TASK run on near-interface interstitial O atom in the Al2O3-on-Al0.25Ga0.75N(0001) stack, 5.9 Å into the Al0.25Ga0.75N from interface 1, the Ga face, (0001), of Al0.25Ga0.75N against Al2O3, bonded to 1 Al + 3 Ga at charge +2, bonded to 1 Al + 2 Ga at charge -2 (remark: one site in one model; a metastable level in HSE06; includes a wider rearrangement of the stack; the defect moves or rebonds away from this site; the same calculation in HSE06 missed its lab check) finished: thermodynamic charge transition level ε(+2/+1) referenced to the Al0.25Ga0.75N valence band maximum = 1.24 eV, thermodynamic charge transition level ε(+1/0) referenced to the Al0.25Ga0.75N valence band maximum = 1.12 eV
HSE06 hybrid DFT run on a Ga vacancy near the interface of SiO2 on the polar faces of Al0.25Ga0.75N, 0.8 Å into the Al0.25Ga0.75N from interface 1, the metal face, (0001), of Al0.25Ga0.75N against SiO2, at a site bonded to 3 N + 1 O (remark: one site in one model; a metastable level; includes a wider rearrangement of the stack; this method missed its lab check) finished: thermodynamic charge transition level ε(+1/0) referenced to the Al0.25Ga0.75N valence band maximum = 2.26 eV, E_C − E_t (+1/0, Al0.25Ga0.75N) = 1.46 eV, Fermi level above the amorphous SiO2 VBM at which charge states +1 and 0 have equal formation energy = 3.24 eV, (+1/0) charge transition level below the CBM of amorphous SiO2 = 4.24 eV
TASK run on Si-for-Ga substitution at a Ga dangling bond with three N back-bonds near the interface of Si3N4 on polar Al0.25Ga0.75N surfaces, 0.6 Å into the Al0.25Ga0.75N from interface 1, the metal face, (0001), of Al0.25Ga0.75N against Si3N4 (remark: one site in one model; the defect moves or rebonds away from this site; the same calculation in HSE06 missed its lab check) finished: thermodynamic charge transition level ε(+2/+1) referenced to the Al0.25Ga0.75N valence band maximum = 1.90 eV